Simulation summary

A neutral vacancy on the tin sublattice (VSn) in tetragonal Nb2CuSn intermetallic [P4/mmm, no. 123] (supercell size: 32 atoms) was studied in optPBE-vdW, where its near-Fermi-level density of states (DOS, window half-width ≈ 0.4 eV) equals 0.620 states/eV per atom.

Within LDA, the (101) surface of La5Ag4Al [P4/mmm] (11.0 Å film) is found to have a computed band gap of 0.00 eV.

triclinic hafnium niobium tungsten carbide (Hf4NbW3C6) [P1, no. 1] was studied in r2SCAN, where its avg. distance from Nb to its 4 NNs equals 2.177 Å.

monoclinic TiNb2Mo4Ag intermetallic [C2/m, no. 12] was studied in HSE06, where its mean atomic volume equals 16.2 Å³/atom.

Within r²SCAN+D3(BJ), trigonal Pt2TaSSe5 [P3m1, no. 156] is found to have a unit-cell edge length a of 3.614 Å and a lattice parameter c of 17.07 Å.

The (010) surface of monoclinic Ba2GeBi2 [C2/m, no. 12] (6.9 Å thick film) was studied in HSE06, where its computed minimum vertical band gap equals 0.555 eV.

orthorhombic chromium cobalt carbide (Cr2CoC) [Pnma, no. 62] was studied in PBEsol+DMFT, where its computed band gap equals 0.00 eV.

triclinic Pb7S3Se2Te2 [P1, no. 1] was studied in PBEsol, where its unit-cell edge length a equals 4.322 Å, its cell length b equals 9.676 Å and its lattice parameter c equals 10.57 Å.

A calcium substitutional on barium (CaBa) (14-fold site) in tetragonal BaGe2P2 [P4_2mc, no. 105] (1 out of 8) was studied in HSE06, where its computed largest eigenvalue gap in the neighborhood of the Fermi level equals 1.185 eV and its computed occupied-unoccupied gap equals 1.185 eV.

The (110) surface of cubic CaAuBi intermetallic [F-43m, no. 216] (14.5 Å thick film) was studied in r2SCAN, where its average nearest-neighbour interatomic distance equals 2.927 Å, its film thickness measured between the outermost atomic centers equals 12.58 Å and its smallest interatomic separation equals 2.805 Å.

Within r2SCAN, the (100) surface of CoGe [Pnma] (13.4 Å film) (remark: doubtful: the cells may be in different spin or electronic states, so their differences needn't come from the stated change) is found to have a near-Fermi-level density of states (DOS, window half-width ≈ 0.2 eV) of 0.470 states/eV per atom.

hexagonal hafnium titanium gallium antimonide (Hf3Ti7Ga3Sb3) [P-62m, no. 189] was studied in r2SCAN, where its near-Fermi-level density of states (DOS, window half-width ≈ 0.4 eV) equals 0.685 states/eV per atom.

SnGeSeTe [Cc] was studied in N12 (remark: doubtful: the gap is so narrow that the bands may be crossed or inverted), where its computed band gap equals 0.14 eV.

Within SCAN+rVV10, Sb substituting for Ir (site 1 of 2) in Ir2Si [Pnma] (1 in 16) is found to have a near-Fermi-level density of states (DOS, window half-width ≈ 0.4 eV) of 0.439 states/eV per atom.

Within r2SCAN, Hf2Zr3C2N3 [I4/mmm] is found to have a mean atomic volume of 12.2 Å³/atom.

Within HSE06, the (110) surface of xenotime-type ScAsO4 (9.5 Å thick film) is found to have a computed band gap of 5.32 eV.

The (100) surface of tetragonal Pt2CuIn intermetallic [I4/mmm, no. 139] (4.0 Å thick film) was studied in HSE06 (remark: doubtful: the k-mesh, or the interpolation on it, may be too coarse), where its vacuum work function equals 4.80 eV.

cubic ZrTiMoCu intermetallic [F-43m, no. 216] was studied in r2SCAN, where its unit-cell edge length a equals 6.403 Å.

Within PBEsol+DMFT, hexagonal MnLiBO3 [P-6, no. 174] (remark: not the ground state) is found to have a largest local d moment surviving at long times in the paramagnet of 4.847 Bohr magnetons and an instantaneous d-shell moment (maximum over sites) of 4.862 Bohr magnetons.

A neutral tin-on-bismuth antisite (SnBi) in rhombohedral Au2In2SnBi intermetallic [R3m, no. 160] (supercell size: 24 atoms) was studied in HISS, where its near-Fermi-level density of states (DOS, window half-width ≈ 0.4 eV) equals 0.311 states/eV per atom.

Within PBEsol+SOC, the (110) surface of cubic PuRu intermetallic [Pm-3m, no. 221] (7.0 Å thick film) (remark: doubtful) is found to have a surface energy of 1.39 J/m^2.

The (100) surface of tetragonal cesium nickel chloride (Cs2NiCl5) [I4mm, no. 107] (10.8 Å thick film) was studied in PET-OMat-S (machine-learned potential), where its surface energy equals 0.10 J/m^2.

Within B3LYP, orthorhombic BiAgSBr2 [Cmcm, no. 63] is found to have a computed largest eigenvalue gap in the neighborhood of the Fermi level of 1.946 eV and a computed occupied-unoccupied gap of 1.946 eV.

Within HSE06, a neutral O interstitial in V2IrC [P63/mmc] (32-atom cell, from the pure elements) (remark: doubtful: it includes the strain energy of another functional's geometry) is found to have a formation enthalpy of 0.91 eV.